Computed values

Within AM05, the point defect Al(i)⁰ in lithium silver aluminum sulfide LiAgAl2S4 [I-4] (supercell size: 32 atoms, reference: pure elements) (remark: doubtful: it includes the strain energy of another functional's geometry) is found to have a formation energy of 3.53 eV.
Within PET-OMat-S (machine-learned potential), intermetallic Mn2PtNi6 [C2/m] is found to have a formation energy of -0.12 eV per atom.
Within SCAN+rVV10, the point defect N(O) in strontium indium oxide SrIn2O4 [Fd-3m] (1 out of 16) is found to have a net spin moment of the cell of 1 μB and a largest spin moment on one atom of 0.579 μB.
Within DFT-HSE06, LuSeO3F [P21/m] is found to have a shortest distance between two atoms of 1.660 Å.